compound, space group, system, functional, remark, result
ditantalum nitride (Ta2N), #162, "helium trapped by the tantalum vacancy, He at a site neighboring 3 N", r²SCAN, not checked against measurements, interstitial He–vacancy binding energy without zero-point correction (positive = attractive) 3.70 eV; E_bind(He_i–vacancy) incl. ZPE (attraction positive) 3.71 eV
molybdenum mononitride (MoN), #62, "helium trapped by the nitrogen vacancy, He adjacent to 4 Mo and 3 N", PBEsol on rescaled r2SCAN geometries, not checked against measurements, "interstitial He–vacancy binding energy without zero-point correction (positive = attractive) 1.30 eV; He–vacancy binding energy (relative to interstitial He, positive for attraction, with r2SCAN ZPE correction) 1.36 eV"
Mo3Al, #223, "helium trapped by the aluminum vacancy, He at a site neighboring 12 Mo", PBEsol on rescaled r2SCAN geometries, not checked against measurements, "interstitial He–vacancy binding energy without zero-point correction (positive = attractive) 2.56 eV; He–vacancy binding energy (relative to interstitial He, positive for attraction, with r2SCAN ZPE correction) 2.59 eV"